Calculated properties

We ran rev-vdW-DF2 on WMoSe2Te2 [P3m1] (-0.8% uniaxial strain along [1-100]) and found that its calculated smallest direct gap is 0.647 eV.
When a 2D form of Sb4S3SeTe2 (-1.2% uniaxial strain in its plane, at right angles to a shortest lattice vector) is calculated with PBEsol, the E_strained − E_unstrained is 0.794 meV/atom and the 2D uniaxial stress σ (positive in tension) is -0.745 N/m.